Simulation summary

Q: What does r2SCAN give for K3BiO3 (3 1 0) in I-43m?
A: The surface energy σ is 0.3 J/m².

Q: What does r2SCAN give for ZrTiGe (0 0 1) in P4/nmm?
A: The surface energy σ is 1.8 J/m².

Task: estimate the r2SCAN result for LiMnPd2 (3 3 1) in Fm-3m.
Answer: surface energy σ 1.4 J/m²

Task: estimate the PBEsol result for the (10-12) surface of ThRuInH2 in P63/mmc (another cut).
Answer: surface energy σ 1.1 J/m²